{"formula": "OH-terminated amorphous SiO₂ (4.1 OH nm⁻²)", "case": "bis(dimethylamino)dimethylsilane adsorbed, 1.45 nm² cell, gas at 10 Pa", "xc": "transition-state theory on optB88-vdW//r2SCAN+rVV10", "remark": "not checked against measurements; one patch of a glass that a learned potential made; the slab has a lower form", "log10 of the fractional coverage of physisorbed or chemisorbed intact molecules in equilibrium with the gas at 250 °C, not counting reactions": -2.8}